Computed values

Compound & Symmetry & Theory & Result \\
\hline
Hg(AsF6)Cl & C2 & r2SCAN & avg. Bader vol. (Hg) 21.7 Å3; avg. Bader vol. (As) 5.0 Å3; avg. Bader vol. (Cl) 27.4 Å3; avg. Bader vol. (F) 14.9 Å3 \\
yttrium nickel silicide YNi9Si3 & C2/m & r2SCAN & avg. Bader vol. (Y) 13.1 Å3; avg. Bader vol. (Ni) 11.8 Å3; avg. Bader vol. (Si) 11.3 Å3 \\
Ca5Ge2As6 & Pbam & r2SCAN & avg. Bader vol. (Ca) 14.3 Å3; avg. Bader vol. (Ge) 19.5 Å3; avg. Bader vol. (As) 34.4 Å3 \\
Sr2H3Cl & P-3m1 & r2SCAN & avg. Bader vol. (Sr) 18.3 Å3; avg. Bader vol. (H) 11.2 Å3; avg. Bader vol. (Cl) 31.5 Å3 \\